{"formula": "half-Heusler ThPtSn", "xc": "PBEsol", "remark": "without LO-TO splitting", "top optical phonon [cm⁻¹]": 143}
{"formula": "Li₂CuBi", "sg": "Fm3̄m, cubic", "xc": "PBE", "remark": "without LO-TO splitting", "top optical phonon [cm⁻¹]": 336}
{"formula": "Li₄GeSiSe₆", "sg": "Cm, monoclinic", "xc": "PET-OMat-S (machine-learned potential)", "remark": "without LO-TO splitting", "top optical phonon [cm⁻¹]": 450}
{"formula": "Al4Se3S", "sg": "P3m1", "case": "-1.5% biaxial strain in the (0001) plane", "xc": "PET-OMAD-S+D3(BJ) (machine-learned potential)", "remark": "without LO-TO splitting", "top optical phonon [cm⁻¹]": 476}